Q: What does PBE+D3(BJ) give for TaSnSe<sub>4</sub> (P2/m)?
A: The atomic volume is 24.2 Å3/atom.